DFT results

Crystal	Space group	System	Functional	Result
MnAs2S4	C2/m, #12	temperature: 300 K	r²SCAN+rVV10	median speed (heat carriers along the worst direction) 1.6 km/s; median lifetime (heat carriers along the worst direction) 15 ps
Ac2BiIrO8	P-1	at 300 K	DFT (r2SCAN)	median speed (heat carriers along the worst direction) 1.3 km/s; median lifetime (heat carriers along the worst direction) 22 ps
titanium(IV) iodate	P-1, #2	temperature: 300 K	r²SCAN+rVV10	median speed (heat carriers along the best direction) 2.0 km/s; median lifetime (heat carriers along the best direction) 2.4 ps
platinum gallium chromium oxide Pt2GaCrO8	Cmmm, #65	temperature: 300 K	DFT (r2SCAN)	median speed (heat carriers along the best direction) 3.3 km/s; median lifetime (heat carriers along the best direction) 19 ps
silicon disulfide	P21/c, #14	temperature: 300 K	r²SCAN+rVV10	median speed (heat carriers along the worst direction) 1.4 km/s; median lifetime (heat carriers along the worst direction) 13 ps
tetragonal Ba2YCu3O6	-	temperature: 600 K	DFT (r2SCAN)	median speed (heat carriers along the worst direction) 1.8 km/s; median lifetime (heat carriers along the worst direction) 9.7 ps
W3MoTe2Se6	P-6m2, #187	temperature: 600 K	r²SCAN+rVV10	median speed (heat carriers along the worst direction) 1.3 km/s; median lifetime (heat carriers along the worst direction) 77 ps
AlCrS3	Cmc21	at 600 K	r²SCAN+rVV10	median speed (heat carriers along the best direction) 2.8 km/s; median lifetime (heat carriers along the best direction) 11 ps
LaYO2Se	P21/m, #11	temperature: 300 K	DFT (r2SCAN)	median speed (heat carriers along the best direction) 1.9 km/s; median lifetime (heat carriers along the best direction) 8.0 ps
gold fluoride Au3F8	P21/c, #14	temperature: 300 K	r²SCAN+rVV10	median speed (heat carriers along the best direction) 1.2 km/s; median lifetime (heat carriers along the best direction) 8.4 ps
tantalum tetratelluride	P4/ncc, #130	temperature: 600 K	r²SCAN+rVV10	median speed (heat carriers along the best direction) 2.1 km/s; median lifetime (heat carriers along the best direction) 20 ps
CsGaS2-mC16	-	temperature: 300 K	r²SCAN+rVV10	median speed (heat carriers along the worst direction) 1.1 km/s; median lifetime (heat carriers along the worst direction) 7.9 ps